DFT results

## reaction Hdmpd* → dmpd* + H* on Ru(10-15), Hdmpd: 2,4-dimethyl-1,3-pentadiene, dmpd: 2,4-dimethylpentadienyl
RPBE//rev-vdW-DF2 results
activation energy from the adsorbed reactant: 0.36 eV
apparent activation energy relative to the gas-phase reactant: -1.20 eV

## dissociation step *Al(C<sub>2</sub>H<sub>5</sub>)<sub>3</sub> → *Al(C<sub>2</sub>H<sub>5</sub>)<sub>2</sub> + *C<sub>2</sub>H<sub>5</sub> on the (111) facet of Al<sub>3</sub>Sc terminated by both Al and Sc
RPBE//rev-vdW-DF2 results
activation energy from the adsorbed reactant: 0.24 eV
apparent activation energy relative to the gas-phase reactant: 0.19 eV